{"formula": "4H-SiC", "sg": "P6₃mc", "case": "Al_Si-B_C pair, 4H polytype, charge -1, spin 1/2, on the hexagonal site of Si and the quasi-cubic site of C, about Cs symmetry, nucleus: C with 4 Si at 1.87 to 1.91 Å, 2.98 Å from the atom with the most spin, mean of 2 alike", "xc": "PBEsol on HSE06 geometries", "isotropic HFCC for ¹³C [MHz]": 12.9, "b(¹³C) (where A∥ = a + 2b) [MHz]": 5.90, "local spin population from Voronoi analysis [electrons]": 0.056}